At the r²SCAN+rVV10 level, the reaction O-H* + AsCl3 → O-AsCl2* + HCl (first ligand exchange) on low-cristobalite SiO2(101) carrying 4.9 single (Q³) SiOH groups per 100 Å² (1.63 nm² cell) (remark: this method missed its lab check on barriers) shows an activation barrier (from the adsorbed state) of 0.87 eV, a transition-state energy (relative to the separated reactants) of 0.30 eV, a reverse barrier (from the adsorbed products) of 0.46 eV and an overall barrier (largest rise from any state to a later one, desorption included) of 0.87 eV.